Simulation summary

Calculations on Ca2 Pd3 [Immm, No. 71] with PBEsol yield a K0 of 82 GPa.